Simulation summary

Sr2OPo (P4/nmm)
functional: DFT-HSE06
remark: without LO-TO splitting
highest Γ-point phonon frequency: 381 cm-1

Na2Li4PSb (Pmm2)
functional: optPBE-vdW
remark: without LO-TO splitting
highest Γ-point phonon frequency: 447 cm-1

MoNiSn (P63/mmc)
functional: PET-OMat-S (machine-learned potential)
remark: without LO-TO splitting
highest Γ-point phonon frequency: 224 cm-1

In6N5P (P31m)
functional: PET-MAD-S 1.6+D3(BJ) (machine-learned potential)
remark: without LO-TO splitting
highest Γ-point phonon frequency: 574 cm-1